{"compound": "HfZrSnSe6", "space_group": "P312", "system": "biaxial ε∥ = -1.5%, (0001) plane", "method": "rVV10", "energy difference ΔE with respect to the unstrained lattice [meV atom⁻¹]": 4.259, "direction-averaged in-plane stress σip (positive for tension) [GPa]": -1.703}
{"compound": "ordered Zn0.5Hg0.5S", "space_group": "Pmn2_1", "system": "biaxial ε∥ = -1.5%, (001) plane", "method": "M06-2X", "computed lowest direct band-gap energy E_dir [eV]": 3.941}
{"compound": "CaAuSb", "space_group": "P6_3mc", "system": "[1-100] axis strained by +2.4%, remaining dimensions unchanged", "method": "revTPSS", "near-Fermi-level density of states (DOS, window half-width ≈ 0.2 eV) [states/eV per atom]": 0.075}
{"compound": "γ-indium monoselenide", "method": "rev-vdW-DF2", "cell volume per atom [Å3/atom]": 30}